Calculated properties

When Al(acac)Cl2 adsorbed on Al/Cu-terminated η2-CuAl(001) (axes b < c < a) (acac: acetylacetonate) is calculated with rev-vdW-DF2, the ΔE_ZPE,ads is -0.03 eV, the net charge of the adsorbed species by Bader analysis is -1.97 e, the work function change upon adsorption at one adsorbate per 1.48 nm² is 0.40 eV and the maximum harmonic vibrational wavenumber of the adsorbate is 3066 cm^-1. We ran rev-vdW-DF2 on Al(acac)(CH3)2 on the Rh(100) surface (acac: acetylacetonate) and found that its ΔE_ZPE,ads is -0.06 eV, its net charge of the adsorbed species by Bader analysis is -0.48 e, its work function change upon adsorption at one adsorbate per 1.82 nm² is -0.50 eV and its maximum harmonic vibrational wavenumber of the adsorbate is 3062 cm^-1. We ran rev-vdW-DF2 on SiFI3 adsorbed on silicon-terminated ZrSi2(021) (lattice axes c < a < b) (remark: some starts fell apart, so it may be short-lived) and found that its ΔE_ZPE,ads is 0 eV, its net charge of the adsorbed species by Bader analysis is -0.21 e, its work function change upon adsorption at one adsorbate per 0.92 nm² is 0.09 eV and its maximum harmonic vibrational wavenumber of the adsorbate is 832 cm^-1.